Calculated properties

crystal & space group & functional & remark & effective mass of electrons [mₑ] \\
\hline
Na2CaSiSe4 & I-42m & r2SCAN & - & 0.49 \\
AsO6PbV & P312, #149 & HSE06 & doubtful & 1.26 \\
Al2SiTe & I-42d, #122 & TM & doubtful & 0.33 \\
Br5CdClRbSb & P1, #1 & optB88-vdW & doubtful & 1.10 \\